Computed values

Within r2SCAN, the (100) Sc₅CoGa₂ surface (space group Pbam, #55) (remark: on (100), C next to Sc, H to Co and Sc) is found to have a dissociation barrier of adsorbed CH₄ (r2SCAN) of 0.80 eV, an energy barrier for dissociating gaseous CH₄ on the surface (r²SCAN) of 0.61 eV, a CH₄ dissociated-state energy with the fragments next to each other (r2SCAN meta-GGA) of -0.98 eV and an ETS for CH₄ dissociation in r2SCAN of 0.61 eV.

TiTaFe₄Al₂H (space group Pmmm, #47) was studied in r2SCAN, where its total magnetic moment per atom equals 0.00 μ_B/atom.

ScMo(PO₄)₃ (space group R3̄, #148) was studied in HSE06, where its theoretical band gap equals 2.96 eV.

Within r2SCAN+rVV10, the (131) Cs₂AgAsTe₄ surface (space group Fddd, #70) is found to have a work function of 4.24 eV.

Within r2SCAN, the (102) surface of Ru3Si4 (space group I4122) is found to have a surface energy γ of 1.34 J m⁻².

Within r2SCAN, an interstitial H atom in MgHf₃B₈ (space group P6/mmm, #191) is found to have a binding energy of an extra hydrogen atom to the host lattice of -1.16 eV, an effective volume of one added hydrogen atom of 1.8 Å³ and a difference in total cell magnetic moment (with minus without one interstitial H atom) of 0.00 μ_B.

Within r2SCAN, AgAuSe (space group P21/m) (remark: with spin-orbit coupling) is found to have an E_hull (compound itself excluded from the hull) of 36 meV per atom.

The (010) surface of thallium metavanadate (TlVO₃) (space group Pbcm, #57) was studied in r2SCAN+U+rVV10, where its surface energy γ equals 0.39 J m⁻².

Within r2SCAN+U, Cu₂Sc₂O₅ (space group Pna2₁, #33) is found to have a formation energy from the elements of -2.53 eV/atom.

Within r2SCAN, SrNd₂O₄ (space group Pnma, #62) is found to have a bulk elastic modulus of 87 GPa.

Within r2SCAN, the (312̄) LiTa₄Os₅ surface (space group C2/m, #12) is found to have a surface energy γ of 2.85 J m⁻².

hafnium pyroarsenate (HfAs₂O₇) (space group P2₁, #4) was studied in r2SCAN, where its crystallographic density Dx equals 4.52 g cm⁻³, its E_hull (compound itself excluded from the hull) equals 9 meV per atom and its atomization energy per atom equals 5.27 eV/atom.